{"compound": "the reaction MoO(NH2)Cl4* → MoOCl4* + NH2* on Mo/N-terminated β-Mo2N(001)", "method": "optB88-vdW//rev-vdW-DF2", "remark": "this method puts whole depositions too far uphill", "ΔrE for separately adsorbed species [eV]": -1.75}
{"compound": "aqueous cleavage of the B-O bond of B(OH)2-OSi(OH)3 (a cluster model of borosilicate glass) by water (helped by ethylenediamine)", "system": "plus 3 explicit H2O, etchant conc. 1 M, proceeding associatively", "method": "ωB97M-V/SMD//B3LYP-D4", "remark": "this method missed its lab check", "product complex (PC) electronic energy relative to infinitely separated reactants [kJ mol⁻¹]": -83.1}
{"compound": "the reaction SiI* + H* → HI* + Si* on Si-terminated Mo5Si3(110)", "method": "r2SCAN+rVV10//rev-vdW-DF2", "remark": "the same calculation in rev-vdW-DF2 missed its lab check", "activation energy relative to the separately adsorbed reactants [eV]": 2.11}
{"compound": "2×1-reconstructed Si(100) with both atoms of each dimer terminated by one Cl apiece", "system": "SnCl4 adsorbed, simulation cell cross-section 1.18 nm²", "method": "optB88-vdW//r2SCAN+rVV10", "remark": "not checked against measurements", "E_ads of the molecule (negative = bound) [eV]": -0.44}
{"compound": "one Sn atom on a perfect InSe monolayer without a substrate", "system": "at the saddle point for penetration through the sheet", "method": "r2SCAN+rVV10", "energy required to deform the sheet [eV]": 4.17}
{"compound": "reaction CH2CH* + O* → CH2C* + OH* on the Co(0001) surface", "method": "harmonic transition-state theory on rev-vdW-DF2", "remark": "this method missed its lab check on barriers", "log10 of the forward reaction rate per site in s⁻¹ at unit coverages and 200 °C": 3.4, "log10 of the forward reaction rate per site in s⁻¹ at unit coverages and 300 °C": 5.2, "log10 of the forward reaction rate per site in s⁻¹ at unit coverages and 400 °C": 6.4, "log10(k_rev/s⁻¹) at 300 °C, per site at unit coverages": 5.0}
{"compound": "B2 SrCd", "system": "after r2SCAN structural relaxation", "method": "GGA-PBEsol", "ballistic-limit conductance per cross-sectional area, current crossing the (001) plane [×10¹⁵ S/m²]": 0.457, "ballistic-limit conductance per cross-sectional area, current crossing the (110) plane [×10¹⁵ S/m²]": 0.507, "ballistic-limit conductance per cross-sectional area, current crossing the (111) plane [×10¹⁵ S/m²]": 0.535}
{"compound": "gas-phase dissociation AsH2(NHtBu) → AsH(NHtBu) + H", "method": "PBE0-D3(BJ)//ωB97X-D3(BJ)", "remark": "not checked against measurements", "D_0 [eV]": 2.73}
{"compound": "the reaction Al(CH3)Cl* → Al(CH3)* + Cl* on Al/Sc-terminated Al3Sc(111)", "method": "rev-vdW-DF2", "remark": "this method missed its lab check", "Ea from the adsorbed reactant [eV]": 0.20}
{"compound": "Mn solute at the Σ9(114)[1-10] STGB in fcc Ir", "system": "1.25 nm² per solute atom", "method": "r²SCAN", "remark": "only its sign was checked against measurements; the parted cell's thin grains changed as it relaxed", "Rice-Wang change in work of separation per solute atom, solute at its most stable site on either fracture surface (negative if embrittling) [eV]": -0.30, "change in work of separation per area, solute in the most favourable surface site on either side of the fracture [J/m^2]": -0.04}
{"compound": "underdense amorphous InGaZnO4 of density 5.53 g/cm³", "system": "O atom (bonded to 1 In, 1 Ga and 2 Zn at 2.00 to 2.15 Å), undefected host, quenched structure no. 5", "method": "r2SCAN with semicore states", "remark": "such values missed their lab check; a learned potential made the glass", "¹⁷O C_Q [MHz]": 2.55}
{"compound": "In-Ga-Zn oxide (amorphous, 1:2:1 metal atomic ratio)", "system": "Zn atom (neighbours O at 1.98, 1.99, 2.00, 2.23 and 2.34 Å; nearest metal Zn at 2.94 Å; 4.29 Å from the defect) at interstitial H (charge 0; as H on metal; nearest metals Zn at 1.7 Å, Ga at 2.3 Å, Ga at 2.6 Å, Ga at 2.9 Å and Ga at 3.0 Å)", "method": "HSE06 on r2SCAN geometries", "remark": "a learned potential made the glass; the isotropic part lacks core polarization; this form is never the stable one in HSE06", "⁶⁷Zn isotropic hyperfine parameter A_iso [MHz]": 6.0, "principal ⁶⁷Zn hyperfine coupling constant of smallest magnitude [MHz]": 5.1, "intermediate-magnitude ⁶⁷Zn A-tensor principal component [MHz]": 5.6, "⁶⁷Zn hyperfine tensor eigenvalue of greatest magnitude [MHz]": 7.4}
{"compound": "gas-phase ion-pair formation e⁻ + B(NMe3) → B⁻ + NMe3⁺ + e⁻", "method": "ωB97M-V//ωB97X-D3(BJ)", "remark": "not checked against measurements", "thermochemical threshold Eth(0 K) [eV]": 8.31}
{"compound": "gas-phase dissociative ionization e⁻ + Hhfac → hfac + H⁺ + 2 e⁻", "system": "parent molecule: hexafluoroacetylacetone (enol), hfac: the neutral radical of the hexafluoroacetylacetonato ligand", "method": "r2SCAN-D4//ωB97X-D3(BJ)", "thermochemical threshold Eth(0 K) [eV]": 17.71}
{"compound": "the second intermediate in the aqueous cleavage of the Si-Ge bond of Si(SiH3)2(OH)-GeH3 (a cluster model of SiGe) by HF2⁻", "system": "3 further explicit waters, etchant at 1 mol/L, associative path; at this point: with the bond broken and a new group on the center", "method": "B3LYP-D4/C-PCM", "Si-Ge bond distance (bond to the leaving group) [Å]": 3.298, "internuclear separation R(Si–F) of the new bond [Å]": 1.672, "angle between the newly formed bond and the leaving-group bond [degrees]": 174}
{"compound": "gaseous Ru(dmbd)(CO)3", "system": "10 Pa in 100 Pa of N2, dmbd: 2,3-dimethylbutadiene", "method": "unimolecular rate theory on PBE0-D3(BJ)", "remark": "the same calculation in ωB97M-V missed its lab check on main-group rates", "log₁₀ k_uni,tot (s⁻¹), upper bound for one-step decomposition at T = 100 °C": -6.7, "log₁₀ k_uni,tot (s⁻¹), upper bound for one-step decomposition at T = 200 °C": -1.4, "log₁₀ k_uni,tot (s⁻¹), upper bound for one-step decomposition at T = 300 °C": 2.1, "log₁₀ k_uni,tot (s⁻¹), upper bound for one-step decomposition at T = 400 °C": 4.5, "lower-limit temperature for total one-step unimolecular decomposition at 0.01 s⁻¹ [°C]": 185}